Crystal  System  Theory  Remark  Mean optical permittivity
P42/nmc tetragonal ZrO₂, Zn on 3.12% of cation sites, compensating O vacancies on 1.56% of O sites  stress-free, one quasi-random Zr31ZnO63 cell  r2SCAN+rVV10  not checked against measurements  5.06
P42/nmc tetragonal Hf₀.₅Zr₀.₅O₂, La on 12.5% of cation sites, compensating O vacancies on 3.12% of O sites  clamped to the polar phase's (111) plane at -2% biaxial strain, in its own lowest orientation, one quasi-random Hf14Zr14La4O62 cell  r2SCAN  not checked against measurements; the tetragonal cell is distorted, and is tetragonal only on average  4.81
carbon-doped ZrO₂, monoclinic P21/c polymorph, 3.12% cation-site doping  stress-free, one quasi-random Zr31CO64 cell  LDA  not checked against measurements  5.19
polar orthorhombic (Pca21) ZrO₂ with Ce on 18.8% of the cation sites  stress-free, one quasi-random Zr26Ce6O64 cell  r2SCAN  not checked against measurements  5.40
tetragonal (P42/nmc) HfO2 with Er on 12.5% of the cation sites and compensating vacancies on 3.12% of the O sites  stress-free, one quasi-random Hf28Er4O62 cell  r2SCAN  not checked against measurements; the tetragonal cell is distorted, and is tetragonal only on average  4.62
polar o-ZrO₂ with 18.8% of the cations replaced by Sb and 4.69% of the O sites left vacant as compensation  stress-free, one quasi-random Zr26Sb6O61 cell  LDA  not checked against measurements  5.85
cerium-doped tetragonal-phase ZrO₂ (P42/nmc), doping level 6.25% of cation sites  clamped to the polar phase's (111) plane at 0% biaxial strain, in its own lowest orientation, one quasi-random Zr30Ce2O64 cell  r2SCAN  not checked against measurements  5.20
tetragonal (P42/nmc) Hf0.5Zr0.5O2 with Si on 6.25% of the cation sites  stress-free, one quasi-random Hf15Zr15Si2O64 cell  LDA  not checked against measurements; the tetragonal cell is distorted, and is tetragonal only on average; the cell is held, and may deform if free  5.25
polar orthorhombic (Pca21) Hf0.5Zr0.5O2 with S on 3.12% of the anion sites  stress-free, one quasi-random Hf16Zr16O62S2 cell  r2SCAN  not checked against measurements  5.09
orthorhombic Pca2_1 HfO₂ with La and Al on 3.12% and 3.12% of the cation sites and compensating V_O on 1.56% of the O sites  stress-free, one quasi-random Hf30LaAlO63 cell  r2SCAN  not checked against measurements  4.67
P42/nmc tetragonal HfO₂, Lu on 6.25% of cation sites, compensating O vacancies on 1.56% of O sites  stress-free, one quasi-random Hf30Lu2O63 cell  r2SCAN+rVV10  not checked against measurements  4.72
monoclinic (P21/c) ZrO2 with Ge on 3.12% of the cation sites  stress-free, one quasi-random Zr31GeO64 cell  LDA  not checked against measurements  5.28